Task: estimate the hybrid DFT (HSE06) result for cubic CsInBr3 in #225.
Answer: computed smallest direct gap 1.698 eV